Calculated properties

compound	space group	system	method	remark	result
bare (110) face of GaAs	-	surface As atom (bonded to 3 Ga, and to Ga of the adsorbate; 0.2 Å below the adsorbate-free surface's top heavy atom) beside reacted GaMe3 (split into C2H6Ga (on As) and CH3 (on Ga)), surface concentration Γ = 0.74 nm⁻²	r2SCAN on r2SCAN+rVV10 geometries	other products may be lower	Bader charge of As (ground state) -0.78 e; Bader charge of As (with the core hole, counting its charge) -0.80 e
hexagonal La2O3	P-3m1	N on O's site next to a vacancy of La, charge +1, spin 1/2, on the O site with 4 La at a mean 2.39 Å, about C1 symmetry, nucleus: N with 2 O at 1.36 to 1.37 Å and 3 La at 2.96 to 3.26 Å, part of the defect and with the most spin	HSE06	-	net p spin on the atom (in its PAW sphere) 0.468 electrons
aqueous conversion of [Ba(NO3)(H2O)8]⁺ (distorted capped square antiprismatic, singlet, ligand bound by 1 O) to [Ba(NO3)(H2O)7]⁺ (capped square antiprismatic, singlet, ligand bound by 2 O)	-	balanced by liquid water; ligand, in any protonation state: nitrate	ωB97M-V/SMD//B3LYP-D4 with no outer waters	not checked against measurements	standard Gibbs energy change at 25 °C -20.9 kJ/mol
Os	P6₃/mmc, hexagonal	freestanding 0.86-nm-thick (0001)-oriented thin film, 4 ML thick	r2SCAN	-	relaxed interlayer spacing (layers 1 and 2 from the top) 2.085 Å; relaxed interlayer spacing (layers 2 and 3 from the top) 2.173 Å; relaxed interlayer spacing (layers 3 and 4 from the top) 2.085 Å
amorphous In-Ga-Zn oxide (In:Ga:Zn = 2:1:1)	-	O atom (of a hydroxyl; neighbours Zn at 2.04 Å (which has 4 O), In at 2.14 Å (6 O), Ga at 2.18 Å (5 O); H at 1.022 Å; 1.02 Å from the defect) at interstitial H (charge +1; as a hydroxyl; nearest metals Zn at 2.4 Å, Ga at 2.5 Å, In at 2.6 Å, In at 2.7 Å and In at 2.7 Å)	r2SCAN with half a core hole	such values missed their lab check; a learned potential made the glass	shift of the onset of the O K-edge absorption (relative to the same atom without the defect) 1.75 eV; shift of the centroid of the O K-edge absorption (relative to the same atom without the defect) 1.27 eV
H at the Σ11 (113)[1-10] STGB of Ir (fcc)	-	interstitial, 1.17 solute atoms/nm²	PBEsol + Landauer transport	the same calculation in r2SCAN missed its lab check on pure metals' clean boundaries; may not be converged	specific resistance added to the clean boundary's 0.004 fΩ m²; specific resistance 0.283 fΩ m²; mean electron reflection probability 36.7 %; Landauer conductance per area 1.299 ×10¹⁵ S/m²
gas-phase dissociative electron attachment e⁻ + Bi(OMe) → Bi + OCH3⁻	-	-	r2SCAN-D4//ωB97X-D3(BJ)	not checked against measurements	thermochemical threshold energy at 0 K 0.70 eV
bare β-Ga2O3(010)	-	O atom (in ClMoO2; bonded to Mo) of the adsorbed product of the step MoO2Cl2 → MoO2Cl* + Cl*, coverage 0.73 per nm²	PBEsol ΔSCF on r2SCAN+rVV10 geometries	not checked against measurements; the surface is metastable, as it has a lower form; the product may have lower forms; less sure, as electrons probably drifted into a level that the hole pulls down	core-level O 1s binding-energy shift (relative to O bonded to Mo in gaseous MoO2Cl2) -1.12 eV
amorphous InGaZnO₄ capped with amorphous Al₂O₃	-	O atom (bonded to 2 Al at 1.70 to 1.77 Å with an angle of 133°; 2.2 Å from the defect's centre; 2.2 Å into the amorphous Al2O3 from the interface) at an O vacancy (charge 0; 0.4 Å into the amorphous Al2O3 from the interface) in a stack	HSE06 ΔSCF	atoms' shifts narrowly missed their lab check; one small model of the interface; includes a wider rearrangement of the stack; the band offset between the layers probably has the wrong sign; not converged with the cell's size	core-level O 1s binding-energy shift (relative to the mean line inside the amorphous InGaZnO4 without the defect) -0.54 eV
gaseous tris(acetylacetonato)aluminium (Al(acac)3)	-	C atom (bonded to O and 2 C; one of 6 alike), free gas-phase molecule	PBEsol ΔSCF on r2SCAN+rVV10 geometries	its lab check passed, but lacked some of these elements	core-level C 1s binding energy (from the vacuum level, calibrated to one measured line) 292.08 eV; core-level C 1s binding-energy shift (relative to C bonded to 4 H in gaseous CH4) 1.24 eV
GaN	-	Fe interstitial defect, charge +2, spin 2, about Cs symmetry, nucleus: Ga with 4 N at 1.93 to 1.98 Å, 4.06 Å from the atom with the most spin, mean of 2 alike	HSE06	-	quadrupole coupling eQVzz/h of ⁶⁹Ga 17.3 MHz; field-gradient asymmetry η 0.16; net spin on the atom (in its Voronoi cell) 0.012 electrons; net s spin on the atom (in its PAW sphere) 0.004 electrons; net p spin on the atom (in its PAW sphere) 0.008 electrons; net d spin on the atom (in its PAW sphere) 0.001 electrons
breakup of the free negative ion LaOBr⁻ into LaO and Br⁻ fragments	-	-	ωB97M-V//ωB97X-D3(BJ)	not checked against measurements	dissociation energy at 0 K 2.04 eV
gas-phase protolysis Pt(CH3)3Cp + HCl → Pt(CH3)2CpCl + CH4	-	-	PBE0-D3(BJ)//ωB97X-D3(BJ)	the same calculation in ωB97M-V missed its lab check on activation energies	transition-state enthalpy at 298 K (relative to the separated reactants, singlet path, step 2 of 2) 116.4 kJ/mol
hydrogenated amorphous silicon carbonitride (SiCN:H) with 39% H (modelled as Si36N22C28H54)	-	reaction Si-H + NH3 → Si-NH2 + H2 of one molecule with one Si-H bond, at one 1.5 Å bond picked for a low transition state, with the attacked Si bonded to 2 H, 1 N and 1 C, and the leaving H to 1 Si	PBE0-D3(BJ) on r2SCAN+rVV10 geometries	the glass is a bond-switching model; the highest of 2 saddles	calculated gap of the cell at Γ (at the transition state) 5.09 eV
gas-phase dissociative electron attachment e⁻ + nBuSH → nBu + SH⁻	-	parent molecule: 1-butanethiol	r2SCAN-D4//ωB97X-D3(BJ)	not checked against measurements	thermochemical threshold energy at 0 K 0.69 eV
a Ga dangling bond (backed by three N) near the interface of Si3N4 on the polar faces of Al0.25Ga0.75N	-	0.6 Å into the Al0.25Ga0.75N from interface 1, the metal face, (0001), of Al0.25Ga0.75N against Si3N4, total charge 0, reaction: Ga• + H2 → Ga-H + H	r2SCAN	one path at one site in one model; the released atom ends up bonded, not free; an end point may not be fully relaxed; more than one step, with one saddle converged; not checked against measurements	energy of the transition state relative to the neutral dangling bond alone and H2 in the gas 1.01 eV